First-principles data

## HfWS2Se2 (P3m1, no. 156), at 0.5 GPa
PBE+D3(BJ) results
length of lattice vector a: 3.379 Å
lattice parameter c: 24.63 Å
density: 7.966 g/cm^3
nearest-neighbor distance averaged over all atoms: 2.519 Å
shortest Hf–X distance (X in the first shell): 2.501 Å
longest Hf–neighbour distance in the first coordination sphere: 2.645 Å

## ordered WSe1.5Te0.5 (P3m1, no. 156), -3% uniaxial strain along [11-20], other dimensions held
rev-vdW-DF2 results
total energy per atom referenced to zero strain: 11.96 meV atom⁻¹
uniaxial normal stress (compression negative): -6.052 GPa